First-principles data

In₂Al₅P₄As₃ in R3m, No. 160, neutral vacancy on the In sublattice (site 2 of 2), supercell size: 42 atoms, reference: pure elements by HSE (remark: doubtful: it includes the strain energy of another functional's geometry) -> energy of formation 3.2 eV
BaPtTe in P6₃/mmc, No. 194, neutral O interstitial defect, supercell size: 24 atoms, reference: pure elements by GGA-PBEsol -> energy of formation -1.7 eV
Ca₅Si₂Bi in Fmmm, No. 69, neutral Ca-on-Bi antisite, supercell size: 32 atoms, reference: pure elements by OFR2 (remark: doubtful: it includes the strain energy of another functional's geometry) -> energy of formation 4.2 eV
BaV₂F₆ in P3̄1m, No. 162, neutral H interstitial defect, supercell size: 27 atoms, reference: pure elements by SCAN+rVV10 (remark: not the ground state; doubtful: it includes the strain energy of another functional's geometry) -> energy of formation 0.8 eV